Calculated properties

[r²SCAN] Ca3Ru2O7 (Cmc21), at 300 K: median mean free path of heat carriers = 42 nm, median phonon group velocity (heat-carrying modes) = 3.5 km s⁻¹, median lifetime of the phonons responsible for heat conduction = 9.9 ps
[r²SCAN] spinel Y₂ZnS₄, temp. 300 K: median mean free path of heat carriers = 140 nm, median phonon group velocity (heat-carrying modes) = 2.7 km s⁻¹, median lifetime of the phonons responsible for heat conduction = 47 ps
[r²SCAN] kagome Fe₃Sn₂ (R3̄m, #166), temp. 300 K: median mean free path of heat carriers = 4.8 nm, median phonon group velocity (heat-carrying modes) = 1.8 km s⁻¹, median lifetime of the phonons responsible for heat conduction = 2.6 ps
[r²SCAN] TlTaWO6 (Ima2), at 300 K: median mean free path of heat carriers = 2.7 nm, median phonon group velocity (heat-carrying modes) = 2.4 km s⁻¹, median lifetime of the phonons responsible for heat conduction = 1.1 ps
[r2SCAN+U] tetragonal CoZrSbO₆ (P4₂nm, #102), temp. 300 K: median mean free path of heat carriers = 34 nm, median phonon group velocity (heat-carrying modes) = 3.6 km s⁻¹, median lifetime of the phonons responsible for heat conduction = 9.1 ps
[r²SCAN] Ba2Gd2Si4O13 (C2/c), at 600 K: median mean free path of heat carriers = 14 nm, median phonon group velocity (heat-carrying modes) = 2.5 km s⁻¹, median lifetime of the phonons responsible for heat conduction = 5.5 ps
[r²SCAN] pyrite-type ZnSe2 (Pa-3), at 300 K: median mean free path of heat carriers = 11 nm, median phonon group velocity (heat-carrying modes) = 2.3 km s⁻¹, median lifetime of the phonons responsible for heat conduction = 5.8 ps
[r2SCAN+rVV10] Au2Se (P4/nmm), at 300 K: median mean free path of heat carriers = 8.3 nm, median phonon group velocity (heat-carrying modes) = 1.2 km s⁻¹, median lifetime of the phonons responsible for heat conduction = 7.2 ps
[r²SCAN] tetragonal strontium disulfide (I4/mcm, #140), temp. 300 K: median mean free path of heat carriers = 22 nm, median phonon group velocity (heat-carrying modes) = 3.0 km s⁻¹, median lifetime of the phonons responsible for heat conduction = 7.1 ps
[r²SCAN] monoclinic Mg₂Si₅N₈ (Cc, #9), temp. 600 K: median mean free path of heat carriers = 69 nm, median phonon group velocity (heat-carrying modes) = 5.6 km s⁻¹, median lifetime of the phonons responsible for heat conduction = 7.4 ps
[r²SCAN] Ga4SnO7 (Pmn21), at 600 K: median mean free path of heat carriers = 17 nm, median phonon group velocity (heat-carrying modes) = 2.2 km s⁻¹, median lifetime of the phonons responsible for heat conduction = 7.5 ps
[r2SCAN+rVV10] LiSrSb (Pnma), at 300 K: median mean free path of heat carriers = 26 nm, median phonon group velocity (heat-carrying modes) = 1.9 km s⁻¹, median lifetime of the phonons responsible for heat conduction = 14 ps